Task: estimate the ωB97X-D3(BJ) result for gaseous TaCl4(OSiMe3)⁻ (doublet, anion of: tetrachloro(trimethylsiloxo)tantalum).
Answer: largest Cl-Ta-O angle 121 degrees

Q: What does B3LYP-D4/C-PCM give for the second transition state in the aqueous cleavage of the Si-O bond of SiF3-OB(OH)3⁻ (a cluster model of borosilicate glass) by HF2⁻ (3 further explicit waters, etchant at 1 mol/L, associative path; at this point: Si-O forms and H transfer) (remark: continuum solvation is poor at so high a charge)?
A: The Si-O distance (bond to the leaving group) is 1.691 Å, the magnitude of the imaginary frequency is 96 cm-1, the Si-O distance (forming bond) is 2.781 Å and the angle between the forming bond and the bond to the leaving group is 75 degrees.